Simulation summary

Crystal  Space group  System  Method  Remark  Result
pristine GaAs(110)  -  recoil ejection of As from the surface, kick 25° from the outward normal at a random open azimuth to the As atom, which has 3 As-Ga bonds to the surface and is outermost, 1.35 nm² cell at 0 K  HSE06 on r2SCAN geometries  not checked against measurements  ΔE for removal of neutral As to infinity (all atoms frozen) 5.70 eV
F⁻ + SbF2⁺ ion-pair channel of gas-phase SbF3 under electron impact  -  -  r2SCAN-D4//ωB97X-D3(BJ)  not checked against measurements  Eth (thermochemical, 0 K) 10.39 eV
CH3CHCH2N(CH3)CH3(ads) → CH3N(CH3)CH2CHCH2(ads) + H(ads) on NiSi(111) with mixed Ni/Si termination  -  -  optB88-vdW//rev-vdW-DF2  the same calculation in rev-vdW-DF2 missed its lab check  transition-state energy relative to the adsorbed reactant 1.72 eV
non-crystalline SiO2 with 4.1 surface OH groups per square nanometer  -  tetrakis(dimethylamido)hafnium adsorbed on a full inhibitor layer of 1,2,4-triazole (bound by triazole + OH* → C2H2N3* + H2O; 3.4 per nm²), 1.45 nm² periodic slab, gas held at 10 Pa  transition-state theory on HSE06-D3(BJ)//r2SCAN+rVV10  not checked against measurements; one patch of a glass that a learned potential made; the slab has a lower form; with estimated vibrations  lg θeq for molecular adsorption at 250 °C, with no reactions considered -9.0
amorphous oxide of In and Zn in the atomic ratio 1:5  -  In atom (bonded to 6 O at 2.13 to 2.25 Å), quenched sample no. 2, free of defects  r2SCAN with semicore states  such values missed their lab check, which had only other elements; a learned potential made the glass  ¹¹⁵In quadrupole coupling C_Q (eQV_zz/h) 91 MHz
free-standing (011) slab of polar orthorhombic (Pca21) HfO2 with 8 cation layers  -  polar axis along c, 3 HF adsorbed on each surface per 37 Å² cell  r2SCAN+rVV10  not checked against measurements; includes the effect of the field from its faces' net charge; rough, as the bare film leaves this phase  [E(slab + n HF) − E(bare slab) − n E(HF)]/n -1.891 eV
hydroxylated α-Al2O3(0001) surface with 15.3 bridging OH groups per nm²  -  F atom (bonded to 2 Al of the surface) of reacted PF5 (split into F4HOP (with OH from the slab, with no bond to the surface) and F (on Al)), surface concentration Γ = 0.73 nm⁻²  HSE06 ΔSCF on r2SCAN+rVV10 geometries  its lab check passed, but had no case like this; other products may be lower  F 1s BE (vs. E_vac of the adsorbate-free surface, one-point calibration to experiment) 689.33 eV
an isolated pair of neutral Ar and Hf atoms  -  lowest electronic state found, relative to the separate atoms  scalar-relativistic LDA  not checked against measurements  E_int at R = 0.7 Å 558.5 eV; E_int at R = 0.8 Å 341.6 eV; E_int at R = 0.9 Å 212.6 eV
beta-Si3N4  P63/m  interstitial Fe atom, spin-polarized, total moment 4 μB at charge state +2 and 3 μB at charge state +1  r2SCAN  such energies were too low in their lab check  vertical emission energy for recombination of a conduction band electron with the defect in charge state +2 3.78 eV; vertical optical ionization energy, electron to the conduction band, initial charge state +1 4.90 eV; vertical emission energy for radiative hole capture at charge state +1 0.09 eV; Franck-Condon photoionization energy for hole release from charge +2 1.20 eV
single Ru adatom on monolayer MoS2 under 3% of biaxial tension  -  -  r2SCAN+rVV10  -  d_min(adatom–S) at the lowest-energy adsorption site 2.27 angstrom; zad − z_top(clean) at the lowest-energy site 1.18 angstrom; Bader charge at the most stable site 0.43 e; unsigned Hirshfeld spin moment of the adatom in its ground-state adsorption site 1.35 μB
the gas-phase abstraction WF6 + H → WF5 + HF  -  -  PW6B95-D3(BJ)//ωB97X-D3(BJ)  the same calculation in ωB97M-V missed its lab check on transition metals' reaction enthalpies; strong spin-orbit coupling is left out  ΔH_rxn at 298 K -65.8 kJ mol⁻¹
wurtzite ZnO  P63mc  N-on-O substitution neighboring a N-on-O substitution, charge state +2, C1 symmetry  PBEsol at r2SCAN's lattice  the structure may be metastable in r2SCAN; the structure changed as it relaxed  d(N–N) at the defect 1.126 angstrom
Rh7B3  P63mc  DFT-r2SCAN optimised crystal structure  r2SCAN + spin-orbit coupling + Boltzmann transport with a constant mean free path  the same calculation in r2SCAN missed its lab check  single-band carrier concentration at 295 K from the absolute value of the mean RH 6.06 ×10²² cm⁻³; Hall mobility per nm of mean free path at 295 K 0.654 cm² V⁻¹ s⁻¹
monoclinic ZrO2  P21/c  F on O's site next to interstitial H, charge +1, spin 1/2, on the O site with 3 Zr at a mean 2.09 Å, about C1 symmetry, nucleus: F with 3 Zr at 2.21 to 2.29 Å, 1 H at 2.31 Å and 1 O at 2.49 Å, part of the defect, 2.23 Å from the atom with the most spin  HSE06  this charge is never the stable one; in a test radical the isotropic part was over 25% off the all-electron value  isotropic ¹⁹F hyperfine coupling constant -1.53 MHz; anisotropic ¹⁹F hyperfine constant b (A∥ = a + 2b) 4.14 MHz
bare NiAl(110) surface  -  O atom (in C2H3O; bonded to C, and to Al of the surface; accepting an H bond from O) of reacted acetic acid (split into C2H3O (on Al and Ni) and OH (on Al and Ni)), surface concentration Γ = 1.08 nm⁻²  RPBE ΔSCF on r2SCAN+rVV10 geometries  its lab check passed, but had no case like this; other products may be lower  O 1s binding energy (referenced to the Fermi level, calibrated to one measured line) 531.38 eV
Mo monomer on W(110) with a quarter of the first-layer atoms replaced by Pd  -  -  r2SCAN+rVV10  the added element's arrangement is assumed  shortest adatom–W bond length at the saddle point of the hop with the lowest activation energy 2.29 angstrom; Δz from the clean surface's topmost atom, at the saddle point of the hop with the lowest activation energy 1.78 angstrom; q_Bader(TS), lowest-barrier hop 0.17 e; magnitude of the adatom's Hirshfeld magnetic moment (spin only) at the easiest hop's transition state 0.77 μB